Computed values

transition-state theory on rev-vdW-DF2//r2SCAN+rVV10 run on a-SiO2 with an OH site density of 4.1 sites/nm², RuO4 adsorbed on a full inhibitor layer of butylphosphonic acid (bound by BuPO3H2 + OH* → PC4H10O3* + H2O; 3.4 per nm²), 1.45 nm² cell (remark: not checked against measurements; one patch of a glass that a learned potential made; the slab has a lower form; with estimated vibrations) finished: Arrhenius activation energy of molecular desorption (250 °C) = 0.32 eV, log10 of the rate constant of molecular desorption in s⁻¹ (150 °C) = 11.6, log10 of the rate constant of molecular desorption in s⁻¹ (250 °C) = 12.3, log10 of the rate constant of molecular desorption in s⁻¹ (350 °C) = 12.8
r2SCAN run on amorphous In-Ga oxide (In:Ga = 3:1), O atom (bonded to 3 In; 2.87 Å from the defect) at interstitial H (charge +1; as a hydroxyl; nearest metals In at 2.5 Å, In at 2.7 Å, In at 2.7 Å, In at 2.9 Å and In at 3.0 Å) (remark: such values missed their lab check; a learned potential made the glass; includes a lasting rearrangement of the glass) finished: quadrupole coupling C_Q of ¹⁷O = 5.66 MHz, field-gradient asymmetry η = 0.42
rev-vdW-DF2 run on bilayer of H-WSTe (Te-W-S from the bottom) on WSe2 in AbA BcB stacking, sites lettered from the bottom, anions in capitals, strained to a common lattice (remark: not checked against measurements) finished: valence band maximum relative to the vacuum above = -6.010 eV, conduction band minimum relative to the vacuum above = -5.150 eV
detailed balance with unit sticking on rev-vdW-DF2 run on cyclo[C(CH2CH3)(SiH3)CHCHCHCH] adsorbed on Si-terminated CoSi2(111) (remark: this method missed its lab check on binding energies) finished: log10 of the desorption rate constant in s⁻¹ (200 °C) = 11.4, log10 of the desorption rate constant in s⁻¹ (300 °C) = 12.4, log10 of the desorption rate constant in s⁻¹ (400 °C) = 13.0
HSE06 on r2SCAN+rVV10 geometries run on layered hexagonal Al0.75Sc0.25N with Zr donors on 6.25% of the cation sublattice and compensating metal-site vacancies on 2.08% of it, flat layers imposed, stress-free, one quasi-random Al32Sc12Zr3N48 cell (remark: not checked against measurements) finished: highest filled level relative to the wurtzite phase's (aligned at the anions) = 0.54 eV, lowest empty level relative to the wurtzite phase's (aligned at the anions) = -0.21 eV
PBE0-D3(BJ)//ωB97X-D3(BJ) run on the gas-phase dissociative ionization e⁻ + W(CO)(NH3) → W(NH3)⁺ + CO + 2 e⁻ (remark: not checked against measurements) finished: thermochemical threshold energy at 0 K = 7.55 eV
transition-state theory on ωB97M-V//PBE0-D3(BJ) run on gas-phase reaction SeH(OEt) → Se + EtOH (remark: not checked against measurements; the products need a change of spin) finished: log10 of the high-pressure rate constant in s⁻¹ (200 °C) = -5.9, log10 of the high-pressure rate constant in s⁻¹ (300 °C) = -2.6, log10 of the high-pressure rate constant in s⁻¹ (400 °C) = -0.2
HSE06-D3//r2SCAN+rVV10 run on AlHMe2 adsorbed on bare Si(100), with buckled dimers (p(2×2)), coverage 0.85 per nm², reacted: split into AlCH4 (on Si) and CH3 (on Si), 1 Al-C bond opened (remark: the same calculation in r2SCAN+rVV10 missed its lab check; counts from the monomer, though the vapour can be largely dimers; other products may be lower) finished: reactive adsorption energy from the gas (negative if exothermic) = -3.10 eV
PBEsol on HSE06 geometries run on c-indium(III) oxide, vacancy–vacancy complex (VIn–VO), charge 0, spin 1/2, on the In site with 6 O at a mean 2.19 Å, about C1 symmetry, nucleus: In with 6 O at 2.05 to 2.28 Å, 2.28 Å from the atom with the most spin (remark: this charge is never the stable one) finished: net spin on the atom (in its Voronoi cell) = -0.005 electrons
r2SCAN+rVV10 run on a shorted capacitor of tetragonal (P4mm) BaTiO3 (001) between Ir(001) electrodes, 16 cation planes thick, ending in TiO2 below and BaO above, fcc Ir strained to fit the film, abrupt single-domain model, polarized toward the top interface, planes counted from the interface that the polarization points away from (remark: not checked against measurements) finished: out-of-plane polar cation-anion offset in cation plane 7 = 0.16 Å, out-of-plane polar cation-anion offset in cation plane 8 = 0.15 Å, out-of-plane polar cation-anion offset in cation plane 9 = 0.16 Å, out-of-plane polar cation-anion offset in cation plane 10 = 0.15 Å, out-of-plane polar cation-anion offset in cation plane 11 = 0.16 Å, out-of-plane polar cation-anion offset in cation plane 12 = 0.15 Å
r2SCAN+rVV10 run on free-standing (110) film of 10 cation layers cut from zinc blende (F-43m) AlN, indexed on a 4.4 × 4.4 × 4.4 Å cell, 2×2 cell, with 5 H2O taken up on each face per 54 Å² cell (remark: not checked against measurements; sensitive to the arrangement of H; the k-mesh can miss a band edge) finished: ionisation energy (mean of both faces) = 5.95 eV, electron affinity (mean of both faces) = 2.45 eV, calculated band gap (counting any surface states) = 3.50 eV
B3LYP-D4/C-PCM run on the fourth transition state in the aqueous cleavage of the Si-O bond of SiF3-OSi(OH)3 (a cluster model of SiO2) by NH2O⁻, 3 further explicit waters, etchant at 1 mol/L, associative path; at this point: Si-O breaks and H transfer finished: Si-O distance (bond to the leaving group) = 2.368 Å, magnitude of the imaginary frequency = 84 cm-1
LAK on r2SCAN geometries run on amorphous In-Ga-Zn-O (In:Ga:Zn = 1:2:1), O atom (neighbours Ga at 1.85 Å (which has 3 O), Ga at 1.85 Å (4 O), Zn at 2.00 Å (4 O); 2.86 Å from the defect) at an O vacancy (charge +1; the missing O was bonded to 1 In, 2 Ga and 1 Zn; nearest metals Ga at 1.8 Å, Zn at 2.3 Å, Ga at 2.4 Å, In at 2.5 Å and Ga at 3.6 Å) (remark: not checked against measurements; a learned potential made the glass; this form is never the stable one in HSE06) finished: isotropic ¹⁷O hyperfine coupling = -49.6 MHz, principal ¹⁷O hyperfine value (smallest in size) = -36.9 MHz, principal ¹⁷O hyperfine value (middle in size) = -37.1 MHz, principal ¹⁷O hyperfine value (largest in size) = -74.8 MHz
rev-vdW-DF2//r2SCAN+rVV10 run on GaN(000-1) surface with hydrogen adatoms, reaction GaCH3(g) + H* → GaH(CH3)* (insertion in a surface bond) at a surface N atom, H on three top atoms in four, 1.05 nm² cell (remark: not checked against measurements) finished: adsorption energy before reaction (negative if bound) = -1.13 eV, reaction energy (from the separated reactants to the product) = -1.20 eV
r2SCAN ΔSCF on r2SCAN+rVV10 geometries run on InGaZnO4 (amorphous, 6.9 surface OH per nm²), surface O atom (bonded to Ga and Zn, and to Ga of the adsorbate; 0.6 Å below the adsorbate-free surface's top heavy atom) beside reacted GaMe3 (split into C2H6Ga (on O) and CH3 (on Ga)), coverage 0.86 per nm² (remark: its lab check passed, but had no case like this; one small patch, and a learned potential made the glass; the surface is metastable, as it has a lower form; other products may be lower) finished: core-level O 1s binding energy (from the vacuum level of the adsorbate-free surface, calibrated to one measured line) = 535.15 eV, core-level O 1s binding-energy shift (relative to the substrate's own line) = 0.61 eV, initial-state part of the O 1s shift (relative to the substrate's own line) = 0.10 eV, final-state (screening) part of the O 1s shift (relative to the substrate's own line) = 0.51 eV
r2SCAN run on rutile GeO2 in P42/mnm, F migration by the interstitial mechanism, path: the lowest for long-range travel along one line, charge +1 (remark: a rival form or path lies close; it may have changed its form; not checked against measurements) finished: migration barrier at -2% biaxial strain in the (001) plane = 1.504 eV
r2SCAN+rVV10 run on amorphous Al2O3 bearing 7.2 OH per nm², with adsorbed Cr(CO)6, coverage 0.90 per nm², intact (remark: one small patch, and a learned potential made the glass; the surface is metastable, as it has a lower form; a bond of the surface opens) finished: deformation energy of the surface = 0.04 eV, deformation energy of the adsorbate = 0.03 eV, interaction energy of the deformed adsorbate and surface = -0.87 eV, nonlocal dispersion term of the adsorption energy = -0.43 eV
harmonic transition-state theory on rev-vdW-DF2 run on reaction Rh(EtCp)(CO)* → Rh(CO)* + (EtCp)* on Rh(111) (remark: this method missed its lab check on barriers; DFT didn't follow the whole path) finished: log10 of the forward rate constant in s⁻¹ (200 °C) = 6.6, log10 of the forward rate constant in s⁻¹ (300 °C) = 7.7, log10 of the forward rate constant in s⁻¹ (400 °C) = 8.4, log10 of the backward rate constant in s⁻¹ (300 °C, per site at unit coverages) = 7.4
harmonic transition-state theory on RPBE//rev-vdW-DF2 run on the reaction Ta(CH3NCH2)(N(CH3)2)4* → Ta(N(CH3)2)4* + CH3NCH2* on Al-terminated Al3Ta(110) finished: log10 of the forward rate constant in s⁻¹ (200 °C) = 9.3, log10 of the forward rate constant in s⁻¹ (300 °C) = 10.2, log10 of the forward rate constant in s⁻¹ (400 °C) = 10.8, log10 of the backward rate constant in s⁻¹ (300 °C, per site at unit coverages) = 11.2
PBEsol run on zincite (zinc(II) oxide), N interstitial migration, path: the lowest for long-range travel, charge +1 (remark: a rival form or path lies close; not checked against measurements) finished: migration volume (positive if pressure raises the barrier) = -3.8 Å³
r2SCAN-D4/SMD//B3LYP-D4 with no outer waters run on the aqueous conversion of [Ga(C3H6NO2)(H2O)4]²⁺ (octahedral, singlet, ligand bound by 1 amine N and 1 carboxyl O) to [Ga(C3H7NO2)(OH)(H2O)3]²⁺ (octahedral, singlet, ligand bound by 2 carboxyl O, protonated at amine N), balanced by liquid water; ligand, in any protonation state: L-alaninate (remark: not checked against measurements) finished: standard Gibbs energy change at 25 °C = 11.7 kJ/mol
r2SCAN-D4//ωB97X-D3(BJ) run on gas-phase dissociation ZnMeI → ZnMe + I (remark: not checked against measurements) finished: bond dissociation energy at 0 K = 3.46 eV
ωB97M-V/SMD//B3LYP-D4 run on INT2 for Si–Ge cleavage by HF in the SiGe cluster model SiH(OH)2-GeH3 in aqueous solution, 3 further explicit waters, etchant at 1 mol/L, associative path; at this point: with the bond broken and a new group on the center finished: intrinsic atomic orbital charge on the central Si = 1.75 e, intrinsic atomic orbital charge on the leaving Ge = -0.29 e, Si-F Wiberg bond order (new bond) = 0.61
r2SCAN run on one added water molecule (whole or as two hydroxyls) in amorphous In-Ga oxide (In:Ga = 1:5), at a site beside a void where it rests at charge 0 as two hydroxyls, with O bonded to Ga at 1.96 Å, Ga at 2.25 Å, In at 2.31 Å, and O bonded to Ga at 1.91 Å, Ga at 1.96 Å (remark: a learned potential made the glass; not checked against measurements, and a related check on crystals missed; one site in one model) finished: energy as two hydroxyls less that as the whole molecule = -0.38 eV
RPBE//rev-vdW-DF2 run on the reaction CHCNC* → CHC* + CN* on Al/Ir-terminated IrAl(110) finished: activation barrier from the adsorbed reactant = 0.26 eV
PBE0-D3(BJ)//ωB97X-D3(BJ) run on dissociative attachment process e + YI2(OH) → I + YI(OH)⁻ in the gas phase (remark: not checked against measurements) finished: thermochemical threshold energy at 0 K = 2.81 eV
LAK on r2SCAN geometries run on amorphous In-Ga-Zn-O (In:Ga:Zn = 10:1:1), In atom (bonded to 6 O at 2.09 to 2.57 Å), defect-free, quenched sample 1 (remark: such values missed their lab check, which had only other elements; a learned potential made the glass) finished: quadrupole coupling C_Q of ¹¹⁵In = 205 MHz
HSE06 run on wurtzite GaN with Mg on 8.33% of the cation sites and Zr on 8.33% of the cation sites, stress-free, one quasi-random Ga40Mg4Zr4N48 cell (remark: this method missed its lab check) finished: calculated band gap (counting any defect levels) = 3.11 eV
r2SCAN+rVV10 run on amorphous SiO_x (x = 1.75) in a supercell of composition Si40O70, reaction Si-Si + HF → Si-F + H-Si of one molecule with one Si-Si bond, at one 2.35 Å bond picked for a low product, with the attacked Si bonded to 3 O and 1 Si, and the leaving Si to 3 O and 1 Si at angles of 106°, 111° and 113° to the bond, with the molecule beside it, before it reacts (remark: the glass is a bond-switching model) finished: distance from the attacked Si to the leaving Si = 2.35 Å, distance from the attacked Si to the molecule's F = 3.59 Å, distance from the molecule's F to the transferred H = 0.95 Å, distance from the leaving Si to the transferred H = 3.91 Å
r2SCAN + a Boltzmann size-effect model run on purple plague (AuAl2) in Fm-3m, cubic, averaged over orientations, single crystal with fully diffuse surfaces (remark: not checked against measurements; its bulk resistivity comes from a calculation that missed its lab check) finished: thin-film resistivity at 295 K (5 nm thick) = 15.3 μΩ cm, thin-film resistivity at 295 K (10 nm thick) = 10.9 μΩ cm, thin-film resistivity at 295 K (20 nm thick) = 8.40 μΩ cm, thin-film resistivity at 295 K (50 nm thick) = 6.85 μΩ cm
RPBE-D3//r2SCAN+rVV10 run on TiCl4 on fluorinated monoclinic ZrO2(-111) with 18.0 F/nm², coverage 0.75 per nm², intact (remark: not checked against measurements; partly dissociated, with a bond stretched by over 18%; the surface is metastable, as it has a lower form; a bond of the surface opens) finished: adsorption energy (negative if bound) = -0.39 eV
PBE0-D3(BJ)//ωB97X-D3(BJ) run on vapor-phase conversion of Ni(CO)3 into NiH2(CO)3 via H2 oxidative addition (remark: the same calculation in ωB97M-V missed its lab check on transition metals' reaction enthalpies; a species has a lower, rearranged form; the path may end in a higher isomer of the product) finished: reaction enthalpy at 298 K = 58.3 kJ/mol